Formula, Space group, Case, Functional, Remark, Substitution energy E_sub [eV]
CuZnAs, Cmc21, "S-for-As substitution (S_As), 1 out of 8", MS1, doubtful: it includes the strain energy of another functional's geometry, 0.40
Hf10In3Sb3, P-62m, "Ga substituting for In, 1 in 6", r2SCAN+SOC, doubtful: it includes the strain energy of another functional's geometry, -0.81
ordered Ta0.5Nb0.5NiAl2, Cm, "Sn-for-Ta substitution (Sn_Ta), 1 out of 4", SevenNet-l3i5 (machine-learned potential), -, 1.33
RuPt2NiAl4, I4/mmm, "Co substituting for Ni, 1 in 4", PBEsol, -, 0.15
ordered Ca2AgIn0.5Ga0.5, R-3m, "Zn-for-Ga substitution (Zn_Ga), 1 out of 4", r2SCAN, -, 0.51
La2AsSe, Pmmn, "Sb-for-As substitution (Sb_As), 1 out of 8", BEEF-vdW, doubtful: it includes the strain energy of another functional's geometry, 0.92
RhAgF6, R-3, "Sb-for-Ag substitution (Sb_Ag), 1 out of 4", r2SCAN, doubtful, -3.95
SrPdGe3, I4mm, "Au substituting for Pd, 1 in 5", r2SCAN, -, 0.70